DFT results

We ran r2SCAN on Na$_{6}$HgF$_{12}$ (space group R-3) and found that its net magnetic moment is 0.21 μB per atom.
We ran r2SCAN on Ca$_{3}$AlP$_{3}$ (space group Cmce) and found that its electron density of states mass is 0.62 m_e, its effective density of conduction states at 300 K is 1.2e+19 per cm³, its distance to the next conduction band is 0.38 eV, its hole mass is 1.4 m_e, its hole density of states mass is 1.7 m_e and its effective density of valence states at 300 K is 5.6e+19 per cm³.